{"formula": "Si(110) surface capped with one H per outermost atom and then modified by adding HF at an areal density of 4.8 nm⁻²", "case": "recoil ejection of H from the surface, kick along the outward normal to the H atom, which has 1 H-Si bond to the surface and lies 0.05 Å below the highest atom, 1.25 nm² cell at 0 K, one trajectory after a recoil of 4.338 eV", "xc": "r²SCAN molecular dynamics", "greatest force pulling the H back [eV/Å]": 2.85, "rise of the H at the greatest force [Å]": 0.89, "angle of its flight from the normal (as the H comes clear) [degrees]": 46, "kinetic energy of its lateral motion (as the H comes clear) [eV]": 0.24, "kinetic energy of the slab (as the H comes clear) [eV]": 0.08, "largest displacement in the slab (as the H comes clear) [Å]": 0.20}